Computed values

PBEsol ΔSCF on r2SCAN geometries run on HfZrO4 [Pc], Sr on Hf's site next to Sr on Hf's site, polar orthorhombic phase, Hf and Zr in alternate (001) planes, charge -2, atom: Sr with 8 O at 2.34 to 3.07 Å, part of the defect (remark: such values missed their lab check, which had only other elements) finished: Sr 3d core-level shift with respect to Sr_Hf in the -2 charge state = 0.99 eV